First-principles data

cubic zirconium carbide (ZrC) [Fm-3m], Cu in solid solution, rich conditions defined by equilibrium with the elemental solids or by vacancy formation energies falling to zero, other intermetallic or compound phases disregarded; RPBE on r2SCAN geometries (remark: the same calculation in r2SCAN missed its lab check; this route is in doubt); equilibrium activation energy of diffusion by Zr vacancies, from its most stable site (Zr-rich): 10.96 eV; equilibrium activation energy of diffusion by Zr vacancies, from its most stable site (C-rich): 8.33 eV